DFT-r2SCAN run on Ba2CoRuO6 in I4/mmm, tetragonal finished: magnetic moment = 0.00 μB/atom
DFT-PBE run on Mg4Ag7Ga5 in P-43m, cubic finished: magnetic moment = 0.00 μB/atom
r²SCAN+rVV10 run on K2CuSb in Cmcm, orthorhombic finished: magnetic moment = 0.00 μB/atom
DFT-r2SCAN run on AlCrVSe4 in Pmc21 finished: magnetic moment = 0.00 μB/atom